Simulation summary

Within harmonic transition-state theory on r2SCAN+rVV10//rev-vdW-DF2, the MoSi2(10-11) surface reaction SiHCl* → SiCl* + H* (hexagonal crystal structure, Si-terminated slab) (remark: the same calculation in rev-vdW-DF2 missed its lab check on barriers; an earlier saddle may be higher; no saddle was found on the path) is found to have a log10(k_1/s⁻¹), forward step, T = 200 °C of 13.0, a log10(k_1/s⁻¹), forward step, T = 300 °C of 13.1, a log10(k_1/s⁻¹), forward step, T = 400 °C of 13.1 and a log10(k_rev/s⁻¹) at 300 °C, per site at unit coverages of 7.9. Within harmonic transition-state theory on rev-vdW-DF2, the reaction NH3* + O* → NH2* + OH* on Ru/Si-terminated CsCl-type RuSi(110) (remark: this method missed its lab check on barriers) is found to have a log₁₀(k_1/s⁻¹), forward step, per site with θ = 1 for each adsorbed reactant, T = 200 °C of 4.1, a log₁₀(k_1/s⁻¹), forward step, per site with θ = 1 for each adsorbed reactant, T = 300 °C of 5.4, a log₁₀(k_1/s⁻¹), forward step, per site with θ = 1 for each adsorbed reactant, T = 400 °C of 6.4 and a log10(k_rev/s⁻¹) at 300 °C, per site at unit coverages of 9.9. Within harmonic transition-state theory on r2SCAN+rVV10//rev-vdW-DF2, the H-transfer step from adsorbed CH3CHOH to the Rh(111) surface, CH3CHOH* → CH3COH* + H* (remark: the same calculation in rev-vdW-DF2 missed its lab check on barriers; the slab's lower magnetic state isn't used) is found to have a log10(k_1/s⁻¹), forward step, T = 200 °C of 10.7, a log10(k_1/s⁻¹), forward step, T = 300 °C of 11.1, a log10(k_1/s⁻¹), forward step, T = 400 °C of 11.4 and a log10(k_rev/s⁻¹) at 300 °C, per site at unit coverages of 5.8. the dissociation of adsorbed SiClI2 into adsorbed SiClI and adsorbed I on the Si-terminated (021) surface of C49-TiSi2 (indexed with a < c < b) was studied in harmonic transition-state theory on optB88-vdW//rev-vdW-DF2 (remark: the same calculation in rev-vdW-DF2 missed its lab check on barriers; the surface itself rearranges; an adsorbate has partly split; the barrier may be far too high, as the path may not begin at the reactant's lowest pose), where its log10(k_1/s⁻¹), forward step, T = 200 °C equals 8.7, its log10(k_1/s⁻¹), forward step, T = 300 °C equals 9.4 and its log10(k_1/s⁻¹), forward step, T = 400 °C equals 10.0. the reaction Ru(dmbd)* → Ru(CH3C(CH2)C(CH2)CH2)* + H* on Ru(10-15) (dmbd: 2,3-dimethylbutadiene) was studied in harmonic transition-state theory on optB88-vdW//rev-vdW-DF2 (remark: the same calculation in rev-vdW-DF2 missed its lab check on barriers; the barrier may be too low, as DFT didn't follow the whole path), where its log10(k_1/s⁻¹), forward step, T = 200 °C equals 8.9, its log10(k_1/s⁻¹), forward step, T = 300 °C equals 9.6, its log10(k_1/s⁻¹), forward step, T = 400 °C equals 10.1 and its log10(k_rev/s⁻¹) at 300 °C, per site at unit coverages equals 4.3. Within harmonic transition-state theory on rev-vdW-DF2, *CH3C(O)CHCHCHCH + *O → *CH3C(O)CHCCHCH + *OH on Ir(111) (remark: this method missed its lab check on barriers) is found to have a log₁₀(k_1/s⁻¹), forward step, per site with θ = 1 for each adsorbed reactant, T = 200 °C of -0.6, a log₁₀(k_1/s⁻¹), forward step, per site with θ = 1 for each adsorbed reactant, T = 300 °C of 1.9, a log₁₀(k_1/s⁻¹), forward step, per site with θ = 1 for each adsorbed reactant, T = 400 °C of 3.6 and a log10(k_rev/s⁻¹) at 300 °C, per site at unit coverages of 1.2. Within harmonic transition-state theory on RPBE//rev-vdW-DF2, the surface reaction C2H4* → CH2CH* + H* on the Ni-terminated δ-Ni2Si(100) surface (axes b < a < c) is found to have a log10(k_1/s⁻¹), forward step, T = 200 °C of 1.6, a log10(k_1/s⁻¹), forward step, T = 300 °C of 3.5, a log10(k_1/s⁻¹), forward step, T = 400 °C of 4.8, a log10(k_rev/s⁻¹) at 300 °C, per site at unit coverages of 8.8 and a log10 of the probability of reaction per surface impingement from the gas at 300 °C of -6.1. AlBr2I* → AlBrI* + Br* on the Al-terminated Al3Ti(110) surface was studied in harmonic transition-state theory on rev-vdW-DF2 (remark: this method missed its lab check on barriers), where its log10(k_1/s⁻¹), forward step, T = 200 °C equals 11.7, its log10(k_1/s⁻¹), forward step, T = 300 °C equals 11.8, its log10(k_1/s⁻¹), forward step, T = 400 °C equals 11.9, its log10(k_rev/s⁻¹) at 300 °C, per site at unit coverages equals 11.9 and its log10 of the probability of reaction per surface impingement from the gas at 300 °C equals 0.0. the dissociation of Si(CH3)2(OC(CH3)(CHC(CH3)(O)))* into Si(CH3)(OC(CH3)(CHC(CH3)(O)))* and CH3* on Ni(111) was studied in harmonic transition-state theory on rev-vdW-DF2 (remark: this method missed its lab check on barriers), where its log10(k_1/s⁻¹), forward step, T = 200 °C equals 8.4, its log10(k_1/s⁻¹), forward step, T = 300 °C equals 9.1, its log10(k_1/s⁻¹), forward step, T = 400 °C equals 9.6 and its log10(k_rev/s⁻¹) at 300 °C, per site at unit coverages equals 7.3. Within harmonic transition-state theory on rev-vdW-DF2, the reaction Pt(CH3)2(Cp)* → Pt(CH3)2* + (Cp)* on Si-terminated PtSi(011) (axes b < a < c) (remark: this method missed its lab check on barriers; the barrier may be far too high, as the path may not begin at the reactant's lowest pose) is found to have a log10(k_1/s⁻¹), forward step, T = 200 °C of 10.5, a log10(k_1/s⁻¹), forward step, T = 300 °C of 11.1 and a log10(k_1/s⁻¹), forward step, T = 400 °C of 11.5. Within harmonic transition-state theory on optB88-vdW//rev-vdW-DF2, the dissociation step C2(a) → 2 C(a) on TiN(100) with an outermost layer of N and Ti atoms (remark: the same calculation in rev-vdW-DF2 missed its lab check on barriers) is found to have a log10(k_1/s⁻¹), forward step, T = 200 °C of -5.4, a log10(k_1/s⁻¹), forward step, T = 300 °C of -2.3, a log10(k_1/s⁻¹), forward step, T = 400 °C of -0.1 and a log10(k_rev/s⁻¹) at 300 °C, per site at unit coverages of 7.5. Within harmonic transition-state theory on rev-vdW-DF2, the surface step AlH3F* + TaF4* → TaHF4* + AlH2F* on the aluminum-terminated (110) face of Al3Ta (remark: this method missed its lab check on barriers; the saddle is mainly another motion than the bond's breaking) is found to have a log₁₀(k_1/s⁻¹), forward step, per site with θ = 1 for each adsorbed reactant, T = 200 °C of 9.7, a log₁₀(k_1/s⁻¹), forward step, per site with θ = 1 for each adsorbed reactant, T = 300 °C of 10.3, a log₁₀(k_1/s⁻¹), forward step, per site with θ = 1 for each adsorbed reactant, T = 400 °C of 10.8 and a log10(k_rev/s⁻¹) at 300 °C, per site at unit coverages of 8.9.